In2PuO6 (P42/mnm)
functional: r2SCAN+U
other spins edge below the valence band top: 0.39 eV
other spins edge above the conduction band bottom: 1.06 eV

C18H24N10O12Zn (No. 2)
functional: r2SCAN+rVV10
electron mass (at 13° from [110]): 4.3 m_e
electron mass (at 22° from [1−10]): 13 m_e
electron mass (at 20° from the normal to the ab plane): 40 m_e

BaLu2Te4 (No. 62)
functional: r2SCAN+rVV10
energy above hull: 0.0 meV/atom
cohesive energy: 4.81 eV/atom
density: 6.98 g/cm³
formation energy with spin-orbit coupling: -1.744 eV/atom

SrSeS2 (No. 15)
functional: r2SCAN+rVV10
electron mass (at 3° from a): 0.29 m_e
electron mass (along b): 0.41 m_e
electron mass (at 3° from the normal to the ab plane): 1.9 m_e